Computed values

According to r2SCAN+rVV10, Mg_5/InP(110) (clean surface) (lowest-energy structure lying parallel to the surface) (remark: the flat form isn't level) has a closest Mg···Mg contact within the cluster of 2.95 angstrom, a d_min to surface P of 2.50 angstrom, a sum of the Bader charges of the cluster atoms of 5.93 e, a cluster-projected net spin moment, Hirshfeld scheme of 0.0 Bohr magnetons and an energy to detach the cluster from the support with its shape held frozen (positive if bound) of 7.51 eV.